Simulation summary

formula; symmetry; system; theory; remark; change in the relaxed work of separation per Zr atom (its segregation energy from the crystal to the new surface, negative if it embrittles) [eV]; relative change in the relaxed work of separation (from the pure crystal's) [%]
molybdenum (Mo); Im-3m, cubic; decohesion at a (100) layer of zirconium atoms substituting for molybdenum, Zr coverage 2.52 atoms nm⁻² or 1 per 4 primitive 1×1 cells, no net cell charge, cleavage through a 1.58 Å interlayer gap; RPBE on rescaled r2SCAN geometries; "the same calculation in r2SCAN missed its lab check; may be of another magnetic state"; -1.02; -6.8